B3LYP-D4/C-PCM with no outer waters predicts that the monocation [Sc(C2H4NO2)(OH)(H2O)4]⁺ in water solution (pentagonal bipyramidal, singlet, ligand bound by 1 amine N and 1 carboxyl O; ligand, in any protonation state: glycinate) has an O–H bond length for the most positively charged H of 0.971 Å, an E_ZPE of 469.9 kJ mol⁻¹ and a co-ordination number of the scandium centre of 7.
B3LYP-D4/C-PCM with no outer waters gives the uncharged aqueous species [Mo(C2H4NO2)(OH)3(H2O)] (distorted octahedral, triplet, ligand bound by 1 amine N and 1 carboxyl O; ligand, in any protonation state: glycinate) an O–H bond length for the most positively charged H of 0.972 Å, an E_ZPE of 352.8 kJ mol⁻¹ and a co-ordination number of the molybdenum centre of 6.
B3LYP-D4/C-PCM with no outer waters predicts that aqueous [Sc(C2H7O7P2)(H2O)6]²⁺ (square antiprismatic, singlet, ligand bound by 2 phosphoryl O, protonated at alcohol O and phosphoryl O ×3; ligand, in any protonation state: 1-hydroxyethane-1,1-diphosphonate) has an O–H bond length for the most positively charged H of 0.975 Å, an E_ZPE of 708.4 kJ mol⁻¹ and a co-ordination number of the scandium centre of 8.
B3LYP-D4/C-PCM with no outer waters predicts that [Hf(C7H4O3)(OH)4]²⁻(aq) (octahedral, singlet, ligand bound by 1 carboxyl O and 1 phenolic O; ligand, in any protonation state: salicylate) has an O–H bond length for the most positively charged H of 0.966 Å, an E_ZPE of 377.7 kJ mol⁻¹ and a co-ordination number of the hafnium centre of 6.